DFT results

Within GGA-PBEsol, SnGaPdSc<sub>3</sub> [I4/mmm, no. 139] is found to have a V/N of 19 Å^3/atom.
Within r²SCAN, Nb substituting for Sb in Cu3SbSe4 [I-42m] (1 in 4) is found to have a cell parameter a of 5.650 Å, a lattice constant c of 11.23 Å, a mean distance between the dopant and its 4 nearest neighbours of 2.451 Å and a change in average atomic volume of -1.017 %.
The (100) surface of CoZr<sub>2</sub>Sc [Pnma, no. 62] (6.2 Å thick) was studied in GGA-PBEsol, where its E<sub>vac</sub> − E<sub>F</sub> equals 3.6 eV.
Within GGA-PBEsol, Bi substituting for Ga in wurtzite GaAs (1/18 substitution) is found to have a substitution energy of 2.0 eV.
Within r2SCAN+SOC, La substituting for Y (10-fold site) in Y2NiGe6 [Pm] (1 in 8) is found to have a N(E) within ~0.4 eV of E<sub>F</sub> of 0.263 states/eV per atom.
Within HSE, the (101) surface of AlCu<sub>4</sub>Sc<sub>5</sub> [P4/mmm, no. 123] (12.6 Å thick) (remark: doubtful) is found to have a N(E) within ~0.2 eV of E<sub>F</sub> of 0.508 states/eV per atom.
Within r²SCAN, La substituting for Ba in Ba2Cu6P3 [P-62m] (1 in 6) is found to have a mean distance between the dopant and its 9 nearest neighbours of 3.115 Å and a change in average atomic volume of -5.759 %.
Zr substituting for Ta (next to 4 Mo and 10 Ta) in Mo<sub>2</sub>Ta<sub>5</sub> [R-3m, no. 166] (20% Zr doping) was studied in r²SCAN, where its cell parameter a equals 4.674 Å, its lattice constant c equals 19.78 Å, its mean distance between the dopant and its 14 nearest neighbours equals 3.057 Å and its change in average atomic volume equals 3.345 %.
A neutral Bi vacancy in Bi<sub>2</sub>NiAu [P-3m1, no. 164] (supercell size: 36 atoms) was studied in mBEEF (remark: doubtful), where its N(E) within ~0.4 eV of E<sub>F</sub> equals 0.498 states/eV per atom.
W substituting for Nb in L12 NbRu3 [Pm-3m] (1 in 8) was studied in r²SCAN, where its substitution energy equals 0.5 eV.
A neutral W self-interstitial in MoW<sub>3</sub>Se<sub>2</sub>Te<sub>6</sub> [P3m1, no. 156] (supercell size: 36 atoms) was studied in r2SCAN+rVV10, where its maximum host-atom displacement equals 1.867 Å.
Within HSE, Hf substituting for Nb (4-fold site) in Nb<sub>5</sub>Si<sub>3</sub> [Fmmm, no. 69] (1/20 substitution) is found to have a N(E) within ~0.4 eV of E<sub>F</sub> of 0.289 states/eV per atom.
Within PBEsol+D3(BJ), MgSb<sub>2</sub>F<sub>8</sub> [C2/m, no. 12] (remark: doubtful) is found to have a harmonic average of the effective mass of holes over crystal directions of 3.106 m0.
Within HSE, a neutral Ga vacancy (site 1 of 4) in La2NiGa10 [I4/mmm] (26-atom cell) is found to have a N(E) within ~0.4 eV of E<sub>F</sub> of 0.255 states/eV per atom.
Within rev-vdW-DF2, the (010) surface of La2WMoC3 [Cm] (3.4 Å film) is found to have a N(E) within ~0.2 eV of E<sub>F</sub> of 0.737 states/eV per atom.
Within r²SCAN, the (10-10) surface of Al<sub>2</sub>MoTi<sub>3</sub> [P-3m1, no. 164] (15.4 Å thick) is found to have a surface formation energy of 2.4 J/m2.
Within r2SCAN+D3(BJ), a sheet of H<sub>2</sub>Cd<sub>2</sub>O<sub>3</sub> [P-3m1, no. 164] (layer number N = 1) is found to have an E<sub>vac</sub> − E<sub>CBM</sub> of 2.4 eV.
ordered Ta<sub>2.5</sub>Nb<sub>1.5</sub>Si<sub>3</sub> [Amm2, no. 38] was studied in mBEEF (remark: doubtful: it includes the strain energy of another functional's geometry), where its excess enthalpy over a mechanical mixture of I4/mmm Nb<sub>4</sub>Si<sub>3</sub> and I4/mmm Ta<sub>4</sub>Si<sub>3</sub> equals 0.044 meV/atom.
Within GGA-PBEsol, the (10-10) surface of Al<sub>3</sub>ZnCa<sub>3</sub>Ge<sub>2</sub> [P-62m, no. 189] (12.1 Å thick) is found to have a N(E) within ~0.2 eV of E<sub>F</sub> of 0.297 states/eV per atom.
Within BEEF-vdW, Ta substituting for Cr in rock-salt CrN [Fm-3m, no. 225] (1/16 substitution) (remark: not the ground state) is found to have a N(E) within ~0.4 eV of E<sub>F</sub> of 0.800 states/eV per atom, a near-E<sub>F</sub> spin polarization of 53.74 % and a maximum spin magnetic moment on a single atom of 2.404 μB.
Within r²SCAN, MnCo2 [Cmcm] is found to have a V/N of 10 Å^3/atom.
Within GGA-PBEsol, a (100) film of Al<sub>3</sub>Au<sub>3</sub>La (about 9 Å thick, orientation given in the ordered crystal's axes, with indium in place of the outermost aluminum) is found to have an E<sub>vac</sub> − E<sub>F</sub> of 4.1 eV.
The (100) surface of RbLiBr2 [Immm] (10.7 Å film) was studied in PBEsol+D3, where its E<sub>vac</sub> − E<sub>CBM</sub> equals 2.0 eV.
Within HSE, the (100) surface of CoNaF<sub>3</sub> [Pnma, no. 62] (11.2 Å thick) (remark: not the ground state) is found to have an ionisation energy of 6.9 eV.
Within LDA, the (100) surface of GaInZn<sub>2</sub>Sr [I4mm, no. 107] (8.8 Å thick) is found to have an E<sub>vac</sub> − E<sub>F</sub> of 3.2 eV.
Within HISS, the (110) surface of Au<sub>4</sub>Y [C2/m, no. 12] (10.6 Å thick) is found to have a N(E) within ~0.2 eV of E<sub>F</sub> of 0.307 states/eV per atom.
A neutral Rh self-interstitial in Al<sub>5</sub>RhZr [P4/mmm, no. 123] (supercell size: 28 atoms) was studied in r2SCAN+SOC, where its N(E) within ~0.4 eV of E<sub>F</sub> equals 0.276 states/eV per atom.
Within HSE06+D3(BJ), a neutral Zr vacancy in ZrHfSe<sub>2</sub>Te<sub>2</sub> [P-3m1, no. 164] (supercell size: 48 atoms) (remark: doubtful: the cell, or its vacuum, may be too small for this result) is found to have a N(E) within ~0.4 eV of E<sub>F</sub> of 0.092 states/eV per atom.
Within GGA-PBEsol, the (110) surface of CuRu<sub>2</sub>Sc<sub>3</sub> [P4/mmm, no. 123] (4.5 Å thick) is found to have a N(E) within ~0.2 eV of E<sub>F</sub> of 0.894 states/eV per atom.
Sb substituting for Te in CuScCaS<sub>2</sub>Te [Cmcm, no. 63] (1/6 substitution) was studied in r²SCAN, where its theoretical ε(lowest unoccupied) − ε(highest occupied) equals 0.000 eV.
The (100) surface of MgSeO<sub>4</sub> [I-4, no. 82] (10.8 Å thick) was studied in HSE, where its ionisation energy equals 9.8 eV.
Within WC, a neutral Si vacancy (site 2 of 5) in SnSi<sub>11</sub> [P31m, no. 157] (supercell size: 36 atoms) (remark: doubtful) is found to have a cell spin magnetic moment of 0.196 μB and a maximum spin magnetic moment on a single atom of 0.017 μB.